Calculated properties

We ran DD-r2SCANH on ZnSnTeO$_6$ (P312) and found that its calculated energy band gap is 4.45 eV.
We ran HSE06 on ordered Mg$_{0.75}$Zn$_{0.25}$Se (Cmmm) and found that its cell parameter a is 7.666 Å, its lattice parameter b is 10.87 Å, its c is 3.834 Å, its mass density is 4.719 g/cc and its mean nearest-neighbour distance is 2.698 Å.
When BaHOAt (C2/m) is calculated with HSE03, the electron band mass is 0.29 m0.
When Ca$_3$Ga$_2$O$_6$ (I4/mmm) is calculated with MS-PBEl, the electron band mass is 0.35 m0.